Simulation summary

Q: What does r2SCAN+U shifted to the HSE06 gap give for GdAg₂FeO₄ [P-3m1, trigonal]?
A: The n_⊥c (λ = 589 nm) is 2.58 and the real part of the refractive index for E ∥ c at 589 nm is 2.37.